| compound | system | theory | remark | result |
|---|---|---|---|---|
| the reaction SiH3Cl* → SiH2Cl* + H* on Co/Si-terminated CoSi(100) precovered with 3.2 Me-amd per nm² | 1.56 nm² cell, Me-amd: N,N'-dimethylacetamidinate | RPBE//rev-vdW-DF2 | the surface itself rearranges; the layer rearranges into a higher form than its reference, and a lower one may exist; it may split as it lands; the layer has a lower arrangement that the search missed; the reactant is unbound in this method, so this means little | activation energy (Ea) relative to the adsorbed reactant state 0.25 eV |
| β-Si₃N₄(0001) surface with 6.0 NH₂/nm² and 6.0 NH/nm² | reaction N-H* + N-Ta(NMe2)4* → (N)2Ta(NMe2)3* + HNMe2 (later ligand exchange; following N-H* + Ta(NMe2)5 → N-Ta(NMe2)4* + HNMe2; the grafted Ta is bonded to one NH of the surface), 1.50 nm² cell | HSE06-D3(BJ)//r2SCAN+rVV10 | r2SCAN+rVV10 missed its lab check on barriers; may be largely strain | energy barrier 1.58 eV; ΔE‡_rev (adsorbed products → TS) 0.92 eV |
| alpha-Al₂O₃ | interstitial Cu atom, net spin 2 μB at charge +3 and 1 μB at charge +2 | DD-r2SCAN | such barriers missed their lab check, and real ones can be far lower | classical barrier for hole capture at charge state +2 (configuration-coordinate diagram) 0.03 eV; Marcus hole-capture barrier, q = +2 0.02 eV |
| unfunctionalized (101̄0) face of ZnO in the wurtzite structure | surface Zn atom (bonded to 3 O, and to O of the adsorbate; level with the adsorbate-free surface's top heavy atom; one of 2 alike) beside reacted hexafluoroacetylacetone (enol) (split into C5HF6O2 (on Zn) and H (on O)), coverage 0.75 per nm² | HSE06 ΔSCF on r2SCAN+rVV10 geometries | its lab check passed, but had no case like this; its calibration, in a metal, may not carry over; other products may be lower | Zn 2p3/2 binding energy (referenced to the vacuum level of the adsorbate-free surface, calibrated to one measured line) 1026.40 eV |
| clean 2×1-reconstructed Si(001) surface | band of the wag of GeH2 bonded to Ge (mixed with the wag of H bonded to Ge and Si; the higher in wavenumber of 2 such; one mode per cell) at the reacting site after the step Ge2H6(g) → Ge2H5* + H* (at the two atoms of one dimer (bare Ge and bare Ge)), 2.4 nm² cell | r2SCAN+rVV10 | not checked against measurements; the product may have lower forms | integrated IR absorption intensity per cell, polarised along the surface normal 21 km/mol |
| GaN in the flat-layer P6_3/mmc-type hexagonal structure (planarity imposed), with Mg on 16.7% and Hf on 16.7% of cation sites | clamped to the wurtzite phase's (0001) plane at 0% biaxial strain, one quasi-random Ga32Mg8Hf8N48 cell | r²SCAN | not checked against measurements | cell parameter a 3.285 Å; cell parameter c 4.917 Å |
| amorphous In-Ga mixed oxide with a molar In-to-Ga ratio of 1:5 | O atom (bonded to 3 Ga; 3.59 Å from the defect) at interstitial H (charge +1; as a hydroxyl; nearest metals Ga at 2.3 Å, Ga at 2.5 Å, In at 2.5 Å, Ga at 2.6 Å and Ga at 3.0 Å) | LAK on r2SCAN geometries | such values missed their lab check; a learned potential made the glass | ¹⁷O C_Q 4.83 MHz |
| low-density non-crystalline SiO₂ | reaction Si-O + HCl → Si-Cl + H-O of one molecule with one Si-O bond, at the bond with the lowest transition state found | rev-vdW-DF2 on r2SCAN+rVV10 geometries | barely checked against measurements; the glass is a bond-switching model; probably about 0.2 eV too low, to judge by coupled cluster on molecules; the attacked bond doesn't fully break | ΔE‡ relative to the molecule's lowest minimum beside the bond 0.89 eV |